{"compound": "Ta2N", "space_group": "P-31m", "system": "neutral N vacancy, the lowest of the inequivalent N sites, removed N referred to the pure element", "method": "RPBE on rescaled r2SCAN geometries", "remark": "not checked against measurements", "defect formation enthalpy ΔHf [eV]": 2.59}
{"compound": "AlN in the flat-layer P6_3/mmc-type hexagonal structure (planarity imposed), 33.3% of cation sites occupied by Er", "system": "stress-free, one quasi-random Al32Er16N48 cell", "method": "r2SCAN+rVV10", "remark": "not checked against measurements", "a [angstrom]": 3.507, "cell parameter c [angstrom]": 4.522}
{"compound": "reaction Ir(Me-amd)* + O* → Ir* + CH3NC(CH3)(O)NCH3* on Ir(111)", "system": "Me-amd: N,N'-dimethylacetamidinate", "method": "harmonic transition-state theory on RPBE//rev-vdW-DF2", "remark": "the saddle is only one stage's, and another may be higher; DFT didn't follow the whole path", "200 °C forward rate constant per site at unit coverages, log10(k/s⁻¹)": -14.5, "300 °C forward rate constant per site at unit coverages, log10(k/s⁻¹)": -10.2, "400 °C forward rate constant per site at unit coverages, log10(k/s⁻¹)": -7.1, "log10 of the site-normalized backward rate constant in s⁻¹ at unit coverages, 300 °C": 7.5}
{"compound": "an extra Al atom in amorphous Y2O3", "system": "charge +3, mean over cells", "method": "r2SCAN+rVV10 on r2SCAN geometries", "remark": "not checked against measurements; a learned potential made the glass; may be too low, as a lower state was found", "migration barrier over 10 Å from the lowest-energy site [eV]": 3.82}
{"compound": "clean W(110)", "system": "reaction HfCl4 → HfCl3* + Cl* at a full inhibitor layer of benzotriazole (bound by benzotriazole → C6H5N3*; 2.0 per nm²), 1.48 nm² cell", "method": "optB88-vdW//r2SCAN+rVV10", "remark": "not checked against measurements", "ΔETS (vs. separated reactants) [eV]": -1.07, "ΔE‡ (from the adsorbed state) [eV]": 0.31, "ΔETS = ETS(with inhibitor) − ETS(without inhibitor), best site on each surface [eV]": 1.37, "ΔE, separated reactants → adsorbed products [eV]": -1.81}
{"compound": "reaction cyclo[CH(SiH)CHCHCHCH]* → (Cp)* + SiH* on Si-terminated Mo3Si(110)", "method": "rev-vdW-DF2", "remark": "this method missed its lab check", "transition-state energy relative to the adsorbed reactant [eV]": 0.50}
{"compound": "zincblende SiC", "system": "Na(Si), neutral, 3 unpaired electrons, 1e20 defects/cm³", "method": "HSE06 (partly with r2SCAN force constants) + T-matrix and Boltzmann transport", "remark": "the same calculation in r2SCAN missed its lab check; leaves out scattering by the defect's spin or reorientation; may not be converged in the phonon mesh; the change in the bonds probably reaches beyond the atoms calculated; from a small supercell, whose images affect the defect strongly", "lattice contribution to thermal conductivity at room temperature including boundary scattering with Lb = 20 nm [W/m·K]": 29.1, "lattice contribution to thermal conductivity at room temperature including boundary scattering with Lb = 100 nm [W/m·K]": 61.4, "lattice contribution to thermal conductivity at room temperature including boundary scattering with Lb = 1000 nm [W/m·K]": 104}
{"compound": "gas-phase silylation Si(CH3)3(N(CH3)2) + SiH4 → CH3Si(CH3)2SiH3 + HN(CH3)2", "method": "PW6B95-D3(BJ)//ωB97X-D3(BJ)", "remark": "not checked against measurements", "activation enthalpy ΔH‡ at 298 K for the singlet pathway from isolated reactants [kJ mol⁻¹]": 181.0}
{"compound": "adsorbed Al(CH3)2F on the Al-terminated γ-TiAl(110) surface", "method": "rev-vdW-DF2", "remark": "this method missed its lab check", "adsorption energy E_ads (negative = bound) [eV]": -1.40, "formation energy taking Al(s), CH4(g), HF(g) and H2(g) as the reference states [eV]": -1.49}
{"compound": "gaseous BiCl2(OSiMe3)", "method": "PBE0-D3(BJ)", "coordination bond length Bi-Cl, central atom to ligand [angstrom]": 2.445, "coordination bond length Bi-O, central atom to ligand [angstrom]": 2.010, "q_IAO of the central Bi [e]": 1.28, "QTAIM charge on the central Bi [e]": 1.69}
{"compound": "gas-phase reaction Al(CH3)3 + SiH(OSiH3)3 → Al(Si(OSiH3)3)(CH3)2 + CH4", "system": "second reactant: a molecular model of a hydride; surface modeled: silica", "method": "transition-state theory with Eckart tunneling on PBE0-D3(BJ)//ωB97X-D3(BJ)", "remark": "not checked against measurements", "log10 of the high-pressure-limit rate constant (cm³ molecule⁻¹ s⁻¹) at 100 °C": -30.5, "log10 of the high-pressure-limit rate constant (cm³ molecule⁻¹ s⁻¹) at 200 °C": -27.2, "log10 of the high-pressure-limit rate constant (cm³ molecule⁻¹ s⁻¹) at 300 °C": -25.0, "log10 of the high-pressure-limit rate constant (cm³ molecule⁻¹ s⁻¹) at 400 °C": -23.4}
{"compound": "Ca-Si co-doped wurtzite AlN with 8.33% Ca and 8.33% Si on the cation sites", "system": "(0001) film at -2% biaxial strain, one quasi-random Al40Ca4Si4N48 cell, single domain", "method": "r2SCAN+rVV10", "remark": "this method missed its lab check", "out-of-plane d33,f of a substrate-clamped film [pm/V]": 2.97}
{"compound": "a-SiCN:H (39 at.% H, Si36N22C28H54)", "system": "one He atom, at one cell's bottleneck, centred 1.96 Å from the nearest atom of the undisturbed glass, closest contact He to H 2.09 Å, at the transition state", "method": "r2SCAN+rVV10", "remark": "the glass is a bond-switching model", "guest harm. vib. freq. (highest, glass fixed) [cm⁻¹]": 290, "2nd highest harmonic frequency of the guest (host atoms fixed) [cm⁻¹]": 210}
{"compound": "gaseous tin tetraiodide (SnI4)", "system": "I atom (bonded to Sn; one of 4 alike), isolated molecule", "method": "HSE06 ΔSCF on r2SCAN+rVV10 geometries", "binding energy Eb of the iodine 3d5/2 level with respect to the vacuum level on a scale anchored to one measured peak [eV]": 626.38, "I 3d5/2 core-electron binding energy shift (ΔCEBE) relative to I bound to H in an isolated HI molecule [eV]": -1.18}
{"compound": "bare NiSi(010), in the setting Pnma, whose b is the shortest axis", "system": "reaction SiMe3(NMe2) → SiMe3* + NMe2* (SiMe3(NMe2) = (dimethylamino)trimethylsilane), 1.13 nm² cell, gas at 10 Pa", "method": "transition-state theory on rev-vdW-DF2//r2SCAN+rVV10", "remark": "this method missed its lab check on sticking probabilities; the product can fall back, so it assumes a further step that takes 1 s; the slab has a lower form", "log10 of the net rate per site in s⁻¹ at 150 °C, ignoring competing reactions": -1.2, "log10 of the net rate per site in s⁻¹ at 250 °C, ignoring competing reactions": -3.8, "log10 of the net rate per site in s⁻¹ at 350 °C, ignoring competing reactions": -5.6, "log10 of the net rate per site in s⁻¹ at 450 °C, ignoring competing reactions": -6.9}
{"compound": "gas-phase dissociative ionization e⁻ + InMe(SiMe3) → In(SiMe3)⁺ + CH3 + 2 e⁻", "method": "CCSD(T)//ωB97X-D3(BJ)", "remark": "not checked against measurements", "0 K thermochemical threshold energy [eV]": 7.76}
{"compound": "wz-AlN with a cation-site Ga concentration of 16.7%", "system": "stress-free, one quasi-random Al40Ga8N48 cell", "method": "r2SCAN+rVV10", "remark": "this method missed its lab check", "electromechanical coupling coefficient k_t² [%]": 5.2}
{"compound": "H at the Cu/TaN coincidence phase boundary, (111) plane of Cu against the Ta-terminated (0001) plane of WC-type TaN", "system": "substituting for Cu 0.2 Å from the interface plane, towards the TaN, one solute atom per 0.66 nm², matched at 4:3 surface cells, rotated by 30°, TaN strained by -0.6% and -0.6%", "method": "r2SCAN meta-GGA", "remark": "not checked against measurements; an idealized interface, with no sites tried inside the TaN; the solute relaxes over 1 Å off that site", "segregation energy relative to an interstitial site in bulk Cu (negative = favorable segregation) [eV]": -0.04}
{"compound": "gaseous HfCl(NH2)", "system": "name: amidochlorohafnium", "method": "r2SCAN-D4//ωB97X-D3(BJ)", "remark": "not checked against measurements; the spin-orbit correction may lower a closed shell slightly too much", "vertical IE [eV]": 7.24, "adiabatic ionization potential [eV]": 6.69, "vertical EA [eV]": 0.64, "electron affinity E(optimized neutral) − E(optimized anion) [eV]": 0.70}
{"compound": "O interstitial in amorphous InGaZnO4", "system": "charge -1, with O bonded to Ga at 1.88 Å, Zn at 2.02 Å, In at 2.26 Å", "method": "r2SCAN meta-GGA", "remark": "a learned potential made the glass; a lower form of another sort isn't counted", "q_Bader of that O [e]": -1.13}
{"compound": "amorphous Si2N2O", "system": "one Ne atom, at one cell's bottleneck, in a ring of 7 Si, 6 N and 1 O atoms, centred 1.86 Å from the nearest atom of the undisturbed glass, closest contact Ne to O 2.14 Å, at the transition state", "method": "r2SCAN+rVV10", "remark": "a learned potential made the glass", "guest harm. vib. freq. (highest, glass fixed) [cm⁻¹]": 450, "2nd highest harmonic frequency of the guest (host atoms fixed) [cm⁻¹]": 280}
{"compound": "gas-phase reaction BHBr2 → BBr + HBr", "method": "transition-state theory on ωB97M(2)//ωB97M-V with Lindemann falloff", "remark": "the same calculation in ωB97M-V missed its lab check on main-group rates; the saddle lies below the separated products", "log10 k (s⁻¹) at 300 °C in 100 Pa N2": -19.4}
{"compound": "solid Rh(C6H10)(C5H5) (C6H10 has SMILES C=C(C)C(=C)C)", "system": "molecular crystal, space group P21/c, 4 formula units per primitive cell, hypothetical packing copied from the Co analogue", "method": "r2SCAN-D4//rev-vdW-DF2", "remark": "the same calculation in rev-vdW-DF2 missed its lab check on differences between like compounds", "magnitude of the static lattice energy (vibrations neglected) [kJ mol⁻¹]": 85.1, "sublimation enthalpy at 298 K, estimated as the static lattice energy magnitude minus 2RT [kJ mol⁻¹]": 80.2, "D4 term of the sublimation energy excluding zero-point and thermal effects [kJ mol⁻¹]": 54.1}
{"compound": "gaseous Nb(NMe2)3⁻", "system": "quartet, anion of: tris(dimethylamido)niobium", "method": "ωB97X-D3(BJ)", "remark": "a ground state's spin is unsure", "niobium–nitrogen distance (centre to ligand) [angstrom]": 2.086, "angle subtended at Nb by two N atoms [deg]": 120}
{"compound": "the gas-phase dissociative ionization e⁻ + GeF2(OH)2 → GeF2(OH)⁺ + OH + 2 e⁻", "method": "CCSD(T)//ωB97X-D3(BJ)", "remark": "not checked against measurements", "0 K thermochemical threshold energy [eV]": 13.73}
{"compound": "α-quartz SiO2", "system": "Ga(Si), charge 0, spin 1/2, about C1 symmetry, nucleus: Si with 4 O at 1.60 to 1.62 Å, 4.06 Å from the atom with the most spin", "method": "HSE06 hybrid DFT", "remark": "HSE06, which gave the structure, may spread the hole too far; the isotropic part lacks core polarization", "²⁹Si principal hyperfine coupling constant (smallest in magnitude) [MHz]": 1.00, "intermediate-magnitude principal value of the ²⁹Si hyperfine tensor [MHz]": 2.07, "²⁹Si HF tensor principal value Aii (largest in magnitude) [MHz]": 2.24}
{"compound": "gaseous GaF3(SMe2)", "system": "name: (dimethyl sulfide)trifluorogallium", "method": "ωB97M-V//ωB97X-D3(BJ)", "energy of the optimised cation (weakly bound fragments) relative to the cation at the neutral geometry [eV]": -1.45}
{"compound": "Si (Fd-3m) with In on 1.56% of the Si sites (7.7×10²⁰ cm⁻³)", "system": "periodic array of neutral dopants, at the undoped r2SCAN lattice, no spin-orbit coupling", "method": "TASK on r2SCAN geometries", "remark": "not checked against measurements", "energy of the lowest VBM-derived level in the doped crystal relative to the undoped VBM [eV]": -0.748, "Bloch spectral weight of the lowest level of the split VBM [%]": 13, "change in energy with doping of the next-to-lowest level arising from valence band edge splitting [eV]": 0.210, "spectral weight of the second-lowest sublevel of the split valence band edge [%]": 85}
{"compound": "the gas-phase reaction PH2(tBu) + NH3 → PH(tBu)(NH2) + H2", "method": "transition-state theory on r2SCAN-D4//PBE0-D3(BJ)", "remark": "not checked against measurements; the barrier from the reactants' complex may be much higher", "log10(k′/s⁻¹), with k′ the pseudo-first-order rate constant at 100 Pa co-reactant and 200 °C": -23.7, "log10(k′/s⁻¹), with k′ the pseudo-first-order rate constant at 100 Pa co-reactant and 300 °C": -19.2, "log10(k′/s⁻¹), with k′ the pseudo-first-order rate constant at 100 Pa co-reactant and 400 °C": -16.0}
{"compound": "gaseous Me-amd", "system": "name: the neutral radical of the N,N'-dimethylacetamidinato ligand", "method": "ωB97M-V//ωB97X-D3(BJ)", "proportion of N 2p character in the extra electron's orbital in the optimised anion structure [%]": 88, "proportion of H 1s character in the extra electron's orbital in the optimised anion structure [%]": 10, "root-mean-square (RMS) radius of the orbital occupied by the extra electron in the geometry-optimized anion [angstrom]": 1.8}
{"compound": "reaction HfBr* → Hf* + Br* on Si-terminated HfSi(210) (axes b < c < a)", "method": "RPBE//rev-vdW-DF2", "remark": "this method puts whole depositions too far uphill", "reaction energy relative to isolated adsorbed species, without coadsorbate interactions [eV]": 0.96}
{"compound": "AlNi3", "space_group": "Pm-3m, No. 221", "system": "V_Ni–B complex, B next to 5 Ni, including the vacancy's formation, B taken from α-rhombohedral B, removed Ni referred to the pure element", "method": "PBEsol on rescaled r2SCAN geometries", "remark": "not checked against measurements; run without spin, though r2SCAN would give the crystal moments", "dissolution energy neglecting zero-point vibrations [eV]": 0.35}